Computed values

Sn4H6Cl10Ge4 (space group P-1) by RS-DDH -> computed minimum vertical band gap 4.768 eV